Simulation summary

Q: What does DFT-PBEsol give for CaPtP in I4₁md?
A: The elastic constant C33 is 221.8 GPa, the elastic constant C44 is 42.14 GPa, the Drude plasma energy (mean over directions) is 4.031 eV, the Drude plasma energy (in the basal plane) is 4.193 eV, the Drude plasma energy (along c) is 3.685 eV and the resistivity times mean free path, ρλ (mean over directions) is 18.84 10⁻¹⁶ Ω m².